When the P21/c monoclinic phase of ZrO₂ with Nd dopants at 6.25% of cation sites and charge-neutralizing O vacancies at 1.56% of sites (-2% biaxial strain relative to the polar phase's (001) plane, lowest-energy orientation for this phase, one Zr₃₀Nd₂O₆₃ SQS cell) is calculated with HSE06 on r2SCAN+rVV10 geometries (remark: not checked against measurements), the energy referenced to the polar Pca21 film is -24.8 meV per formula unit.

When a surface Zn atom (bonded to 4 O; 1.2 Å below the adsorbate-free surface's top heavy atom; one of 3 alike) beside reacted B2H6 (rearranged) on hydroxylated wurtzite ZnO(0001), with 5.6 bridging OH per nm² (coverage 0.92 per nm²) is calculated with PBEsol ΔSCF on r2SCAN+rVV10 geometries (remark: its lab check passed, but had no case like this; the slab has an unscreened polarization field; the slab's own field lowers the top's lines by roughly 0.2 eV against the substrate's; its calibration, in a metal, may not carry over; other products may be lower), the Zn 2p3/2 BE (vs. E_vac of the adsorbate-free surface, one-point calibration to experiment) is 1024.48 eV.

When the etch step (*O)SiF3 + NF3(g) → *ONF2 + SiF4(g) (NF3 breaking the last Si-O back bond; once the site has reacted with 1 HF) on amorphous SiO₂ surface with 4.1 fluorine atoms per square nanometer (Si site, reactant r(Si-F) = 1.56, 1.57, 1.57 Å and r(Si-O) = 1.61 Å, rupture of the 1.61 Å bond, A_cell = 1.45 nm²) is calculated with r2SCAN+rVV10 (remark: not checked against measurements; a better way to the gas may need less; one patch of a glass that a learned potential made; one site of one small amorphous model; the surface is metastable, as it has a lower form), the desorption energy of the gas-phase product is 0.38 eV.

We ran r2SCAN+rVV10//rev-vdW-DF2 on bond cleavage in adsorbed SiBr₃Cl yielding SiBr₂Cl* + Br* on the Mo/Si termination of tetragonal MoSi₂(110) (remark: not checked against measurements) and found that its surface reaction energy ΔE, each adsorbate in its own cell is -0.59 eV.

When an O atom (bonded to 3 Ga; 3.64 Å from the defect) at an O vacancy holding two H (charge +2; as one H on metal and a hydroxyl; the missing O was bonded to 2 Ga and 1 Zn; nearest metals Ga at 1.8 Å, Ga at 2.1 Å, Zn at 2.5 Å, Ga at 2.9 Å and Ga at 3.1 Å) in amorphous gallium-zinc oxide (5:1 Ga:Zn) is calculated with r2SCAN meta-GGA (remark: such values missed their lab check; a learned potential made the glass), the ¹⁷O C_Q is 5.47 MHz and the quadrupolar asymmetry is 0.39.

We ran RPBE ΔSCF on r2SCAN+rVV10 geometries on a C atom (in C6H18N3Ti; bonded to 3 H and N; one of 6 alike) of the adsorbed product of the step Ti(NMe2)4 → Ti(NMe2)3* + NMe2* on pristine copper (111) substrate (θ = 1.14 nm⁻²) (remark: not checked against measurements; the product may have lower forms) and found that its core-level C 1s binding-energy shift (relative to C bonded to 3 H and N in gaseous Ti(NMe2)4, a mean over 8 such atoms, after adding the adsorbate-free surface's work function) is -0.61 eV.

We ran GGA-PBEsol on wurtzite AlN with Be on 16.7% of the cation sites and Ge on 16.7% of the cation sites (stress-free, one quasi-random Al32Be8Ge8N48 cell, uniform polarization reversal through the layered hexagonal structure) (remark: not checked against measurements) and found that its ferroelectric switching barrier is 291.0 meV per formula unit, its energy difference between the reversed and initial states at fixed dopant positions is -0.1 meV per formula unit and its Ps = ΔP/2 along the c axis is 139.6 μC/cm².

We ran PBEsol on rescaled r2SCAN geometries on vacancy-trapped chlorine in Ti in P6₃/mmc (exposed to Cl₂ gas at 1 bar, equilibrium vacancy population, compound formation suppressed) (remark: not checked against measurements) and found that its log10 of the equilibrium concentration of dissolved Cl in atoms per host atom at 100 °C is -9.7, its log10 of the equilibrium concentration of dissolved Cl in atoms per host atom at 400 °C is -7.1 and its log10 of the equilibrium concentration of dissolved Cl in atoms per host atom at 800 °C is -5.8.

When the reaction 5 MoF6(g) + 13 SiH3CH3(g) → Mo5Si3(s) + 10 SiF3CH3(g) + 18 H2(g) + 3 CH4(g) is calculated with rev-vdW-DF2 (remark: this method missed its lab check, putting depositions too far uphill), the reaction energy without zero-point or thermal corrections is -38.28 eV, the ΔG at 200 °C with each gas at 1 bar is -45.00 eV, the ΔG at 300 °C with each gas at 1 bar is -46.32 eV and the ΔG at 400 °C with each gas at 1 bar is -47.67 eV.

When a Cl atom (in ClH2Si; bonded to Si) of the adsorbed product of the step SiH2Cl2 → SiH2Cl* + Cl* on pristine tantalum (110) substrate (θ = 0.81 nm⁻²) is calculated with RPBE ΔSCF on r2SCAN+rVV10 geometries (remark: not checked against measurements; the product may have lower forms), the BE(Cl 2p3/2) + Φ(adsorbate-free surface) − BE(Cl 2p3/2, Cl bonded to Si in SiH₂Cl₂ gas) is -2.54 eV.

We ran RPBE//r2SCAN+rVV10 on the reaction Cl* → Cl(g) (desorption of a radical) at a surface Ga atom on otherwise adsorbate-free GaAs(110) surface (with a bare neighbouring As atom, 1.35 nm² surface cell) (remark: not checked against measurements) and found that its E_desorption is 2.29 eV.

When aqueous dissociation ([Ce(C₄H₄O₆)(H₂O)₆]^2+ = [Ce(C₄H₄O₆)(OH)(H₂O)₄]^+ + H₂O + H^+) (ligand, in any protonation state: L-tartrate) is calculated with LC-ωPBE-D3(BJ)/SMD//B3LYP-D4 with no outer waters and a literature proton hydration energy (remark: the same calculation in ωB97M-V/SMD missed its lab check; the method's mean absolute error on like measurements is 4.1 log units), the pK_a at 25 °C is -1.4.

When the InP(110)-supported In_6 cluster (bare support) (no chemical reaction with the support) is calculated with rev-vdW-DF2 (remark: the same calculation in r2SCAN+rVV10 missed its lab check; the flat form isn't level), the E_upright/heaped − E_flat is 0.55 eV.

We ran HISS on a Si vacancy near the interface of SiO2 on Si0.75Ge0.25(001) strained to Si (2.2 Å into the Si0.75Ge0.25 from interface 1, at a site bonded to 1 Ge + 3 Si) (remark: one site in one model; shallow levels aren't counted; includes a wider rearrangement of the stack; the carrier is trapped on other atoms nearby; its rebonding leaves an atom further out short of a bond) and found that its stable charge state at the VBM of Si₀.₇₅Ge₀.₂₅ is 0.00 e and its stable charge state for the Fermi level at the Si₀.₇₅Ge₀.₂₅ conduction band minimum is -1 e.

We ran a collision-limit estimate on PBE0-D3(BJ) on the gas-phase reaction In(NMe2)2(OH) → In(NMe2)(OH) + NMe2 (remark: not checked against measurements) and found that its log10 of an upper bound on the high-pressure rate constant in s⁻¹ at 200 °C is -2.7 and its log10 of an upper bound on the high-pressure rate constant in s⁻¹ at 300 °C is 1.3.

When the surface reaction CH₃CH₂OH(ads) → CH₂CH₂OH(ads) + H(ads) on Cp-covered Mo(110) (2.3 Cp nm⁻²) (periodic surface cell of 1.75 square nanometres) is calculated with harmonic transition-state theory on RPBE//rev-vdW-DF2 (remark: any barrier to entering the layer is left out), the log10 of the reactive uptake coefficient at 300 °C, excluding site blocking by the layer is -15.9.

When an ordered monolayer of the sulfonic acid C6H6O3S (R-SO3H → RSO3* + ½ H2, R = phenyl) on pristine (111) facet of Al (grafting density 4.84 molecules/nm², 2 per simulation cell) is calculated with rev-vdW-DF2 (remark: this kind of calculation missed its lab check; such changes were mostly too negative; a thicker slab binds a little more weakly), the ΔΦ is -2.00 eV.

When the surface reaction CoCl₂* → CoCl* + Cl* on CoSi (100), Co/Si-terminated, carrying 8.5 Cl per nm² beforehand (periodic surface cell of 1.17 square nanometres) is calculated with harmonic transition-state theory on RPBE//rev-vdW-DF2 (remark: the barrier may be too high, as the path starts above the reactants' lowest state; the surface itself rearranges; the layer rearranges into a higher form than its reference, and a lower one may exist; any barrier to entering the layer is left out; only an estimate, as no saddle converged), the log10 of the reactive uptake coefficient at 300 °C, excluding site blocking by the layer is -26.7.

When the second intermediate in the aqueous cleavage of the Si-Ge bond of Si(OH)3-Ge(GeH3)3 (a cluster model of SiGe) by HF2⁻ (3 further explicit waters, etchant at 1 mol/L, associative path; at this point: with the bond broken and a new group on the center) is calculated with B3LYP-D4/C-PCM, the r(Si–Ge_leaving) is 4.210 Å, the new-bond length d(Si–F) is 1.611 Å and the angle between the newly formed bond and the leaving-group bond is 101 °.

We ran r2SCAN+rVV10 on Ca+Sn co-substituted rocksalt AlN (cation-site fractions: 12.5% Ca, 12.5% Sn) (cell and ions relaxed to zero stress, single Al₃₆Ca₆Sn₆N₄₈ SQS cell) and found that its ECN(N) is 5.4 and its mean bond length of nitrogen atoms is 2.081 Å.

When an ordered monolayer of the carboxylic acid C7HF5O2 (R-COOH → RCOO* + H*, R = pentafluorophenyl, H* on a surface anion) on bare m-HfO₂(001) surface (grafting density 1.9 molecules/nm², 1 per simulation cell) is calculated with optB88-vdW on rev-vdW-DF2 geometries (remark: not checked against measurements; the surface may rebuild to a lower form; the reference surface relaxed to a lower form), the grafting energy per molecule from the vapour onto the ungrafted surface (favourable when negative) is -3.30 eV.

We ran binary-encounter-Bethe (BEB) theory on G0W0 levels//ωB97X-D3(BJ) on gaseous SiF2I2 (name: difluorodiiodosilane) (remark: not checked against measurements) and found that its 12 eV total electron ionisation (EI) cross-section is 0.855 Å², its 15 eV total electron ionisation (EI) cross-section is 3.05 Å², its 20 eV total electron ionisation (EI) cross-section is 6.34 Å², its 30 eV total electron ionisation (EI) cross-section is 10.9 Å², its 50 eV total electron ionisation (EI) cross-section is 14.0 Å² and its 70 eV total electron ionisation (EI) cross-section is 14.5 Å².

We ran PBE0-D3(BJ)//ωB97X-D3(BJ) on the gas-phase ligand exchange Mo(CH3)Cl4 + Al(CH3)3 → Mo(CH3)2Cl3 + Al(CH3)2Cl (remark: not checked against measurements) and found that its transition-state enthalpy (298 K, doublet, step 2 of 2) relative to infinitely separated reactants is -70.6 kJ/mol.

When the second intermediate in the aqueous cleavage of the B-O bond of BF2-OSi(OH)3 (a cluster model of borosilicate glass) by OH⁻ with N(CH3)4⁺ (3 further explicit waters, etchant at 1 mol/L, its parts already together, associative path; at this point: adduct) is calculated with B3LYP-D4/C-PCM, the r(B–O_leaving) is 1.677 Å.